Calculated properties

When HBr adsorbed on α-cristobalite SiO2(101) with 4.9 Si-CH3 per nm² (coverage 0.61 per nm², intact) is calculated with rev-vdW-DF2//r²SCAN+rVV10 (remark: not checked against measurements), the binding energy to the surface (negative if bound) is -0.28 eV.